crystal; space group; system; method; remark; result
alpha-aluminum oxide; R-3c; (La_Al + H_i) complex, charge -1; DFT-r2SCAN; -; "Bader charge of O (one atom 1.7 Å from the defect's centre) -1.59 e; Bader charge of O (one atom 1.9 Å from the defect's centre) -1.62 e; Bader charge of Al (one atom 2.1 Å from the defect's centre) 2.50 e; Bader charge of O (one atom 2.4 Å from the defect's centre) -1.67 e; Bader charge of Al (one atom 2.5 Å from the defect's centre) 2.50 e; Bader charge of O (mean over 2 atoms 2.5 Å from the defect's centre) -1.60 e"
reaction NH2(g) + e⁻ → NH⁺(g) + H⁻(g) + e⁻; -; -; ωB97M-V//ωB97X-D3(BJ); "not checked against measurements; a ground state's spin is unsure"; thermochemical threshold energy at 0 K 16.64 eV
antipolar o-phase of HfO2 with space group P 2_1/b 2_1/c 2_1/a (Pbca); -; clamped to the polar phase's (001) plane at +3% biaxial strain, in its own lowest orientation; DFT-r2SCAN; not checked against measurements; "shortest edge of the pseudocubic cell 4.891 Å; middle edge of the pseudocubic cell 5.181 Å; longest edge of the pseudocubic cell 5.404 Å"
Si(111) with one H bonded to every outermost Si atom; -; etch step (*Si)SiH(OH)2 + H2O(g) → *SiH + SiH(OH)3(g) (H2O breaking the last Si-Si back bond), 1.15 nm² cell; transition-state theory on r2SCAN+rVV10; this method missed its lab check on barriers; "log10 of the rate of crossing the barrier in s⁻¹ (from the gas at 1 Torr, per free site, 25 °C) -12.9; log10 of the rate of crossing the barrier in s⁻¹ (from the gas at 1 Torr, per free site, 250 °C) -6.5; log10 of the rate of crossing the barrier in s⁻¹ (from the gas at 1 Torr, per free site, 600 °C) -3.0; log10 of the rate constant of crossing the barrier in s⁻¹ (from the adsorbed state, 25 °C) -9.2; log10 of the rate constant of crossing the barrier in s⁻¹ (from the adsorbed state, 250 °C) -0.1; log10 of the rate constant of crossing the barrier in s⁻¹ (from the adsorbed state, 600 °C) 4.8"
hydroxylated monoclinic ZrO2 (-111) facet with 4.5 μ-OH groups per nm²; -; "O atom (in C2F3O2; bonded to C, and to Zr of the surface) of reacted CF3COOH (split into C2F3O2 (on Zr) and H (on O)), coverage 0.75 per nm²"; r2SCAN+rVV10; other products may be lower; "bond length O-C 1.26 Å; bond length O-Zr (to the surface) 2.24 Å; height above the adsorbate-free surface's top heavy atom 0.5 Å"
O vacancy with 2 added F atoms near the amorphous HfO2/amorphous InGaZn4O7 interface; -; 0.2 Å into the amorphous HfO2 from interface 1; DFT-HSE06; one site in one model; net spin moment (charge state 0) 0.00 μB
free-standing h-BN monolayer with one hexagonal ring removed and its 6 rim atoms each terminated with one H, plus one Zr adatom; -; where it lands; r2SCAN+rVV10; this method missed its lab check; distance from the sheet's mid-plane 0.33 Å
a-InGaZnO4 (cooling rate 3 K/ps); -; "Zn atom (neighbours O at 1.89, 1.93, 2.09 and 2.23 Å; nearest metal Zn at 2.91 Å; 2.14 Å from the defect) at an O vacancy (charge +2; the missing O was bonded to 1 In, 1 Ga and 2 Zn; nearest metals Zn at 2.1 Å, Zn at 2.2 Å, Ga at 2.2 Å, In at 2.3 Å and Ga at 2.9 Å)"; DFT-r2SCAN; "not checked against measurements; a learned potential made the glass; without the cell's charged background, about 0.2 eV higher per unit of positive charge; with the core hole its sign may differ"; "initial-state Zn 1s binding-energy shift (relative to its element's mean in the defect-free film) 0.51 eV; initial-state Zn 1s binding-energy shift (relative to the same atom without the defect) 0.51 eV"
gas-phase dissociative electron attachment e⁻ + GeMe3(tBu) → GeMe2(tBu) + CH3⁻; -; -; B2GP-PLYP-D3(BJ)//ωB97X-D3(BJ); not checked against measurements; thermochemical threshold energy at 0 K 3.44 eV
intermediate formed when Ga(C2H5)3 undergoes gas-phase ligand exchange with AlCl3 to yield Ga(C2H5)2Cl and Al(C2H5)Cl2; -; singlet, with both the old and the new bonds; ωB97X-D3(BJ); -; "entropy at 298 K and 1 bar relative to the separated reactants -181.8 J/(mol K); Ga-Al distance (additional bond between the two reactants) 2.79 Å; Ga-Al Mayer bond order (additional bond between the two reactants) 0.14; total Hirshfeld charge on the first reactant's atoms 0.19 e"
defect of charge +2 consisting of holes self-trapped as a peroxide in an amorphous oxide of indium, gallium and zinc in the atomic ratio 1:4:1; -; on atoms within a few Å of an O site at the top of the valence band, originally bonded to Ga at 1.82 Å, Ga at 1.91 Å, In at 2.10 Å; HSE06 (relaxed in HSE06); "a learned potential made the glass; not checked against measurements, and a related check on crystals missed; one site in one model; includes a lasting rearrangement of the glass"; "transition level below conduction band (+2/0) 1.96 eV; transition level below conduction band (+2/+1) 1.48 eV; transition level above valence band (+2/0) 1.10 eV; transition level above valence band (+2/+1) 1.59 eV"
bare wurtzite ZnO(10-10); -; ordered monolayer of the thiol C4H10S (R-SH → RS* + H*, R = butyl, H* on a surface anion), 4.47 molecules per nm², 3 per cell; rev-vdW-DF2; "this kind of calculation missed its lab check; such changes were mostly too negative"; change in work function on coating (the step in the vacuum level, with no band bending) -0.73 eV